Calculations on SrAuIn2Ge (I4mm) with DFT (r2SCAN) yield a density of states within about 0.4 eV of the Fermi energy of 0.262 states/eV per atom.